PtSiGe (Imma) was studied in DFT-LDA (remark: doubtful: it includes the strain energy of another functional's geometry), where its ΔE vs. P4/nmm order equals 16.52 meV per atom.